Calculated properties

## CdZn3Se3Te (space group R3m, #160)
PBEsol+D3(BJ) results
volume: 24.3 Å3/atom

## MnFe3Ag2Al6 (space group I4mm)
PBEsol results
volume: 13.1 Å3/atom

## LaRuZnB2 (space group I-4m2, #119)
vdW-DF results
DOS within ~0.2 eV of EF: 0.731 states/eV per atom

## ScInAl2N4 (space group R-3m, #166), -3.6% (0001) biaxial strain
PBEsol on HSE06 bands + spin-orbit coupling results
remark: doubtful
directionally averaged hole mobility at 300 K: 78.04 cm2/V·s

## BaAg2TiF8 (space group P2/m), at 2 GPa
optB88-vdW results
calculated electronic band gap: 1.72 eV

## LaPtGa3 (space group I4mm)
PBEsol results
DOS within ~0.2 eV of EF: 0.454 states/eV per atom
Hill shear modulus: 38.29 GPa
Hill-averaged Young's modulus: 101.8 GPa
C11: 140.4 GPa
C12: 65.60 GPa
C13: 84.10 GPa

## FeAl (space group Imma), +1% biaxial strain in the (001) plane
PET-OMat-S (machine-learned potential) results
lowest optical phonon frequency at Γ (imaginary shown as negative): 156.7 cm⁻¹

## KLiCdO2 (space group C2/m, #12)
HSE06 results
calculated electronic band gap: 2.62 eV